Computed values

| compound | case | method | remark | result |
|---|---|---|---|---|
| clean Al(110) surface after uptake of 4.4 N atoms/nm² | 0.90 nm² cell | r2SCAN+rVV10 | a rebuilt layer, which a real surface needn't reach | average distance between added N and its bonded Al neighbors (4 in all, at least one more than 0.6 Å above it) 1.908 Å |
| hydrolytic cleavage of the silicon–oxygen bond of the SiO$_{2}$ model compound Si(OH)$_{3}$-OSiH$_{3}$ by H2O in an aqueous medium | 6 further explicit waters, in pure water, associative path | B3LYP-D4/C-PCM | this method missed its lab check | Gibbs energy change at 25 °C on going from the structure at the foot of the ωB97M-V barrier to the one at its top 77.0 kJ/mol |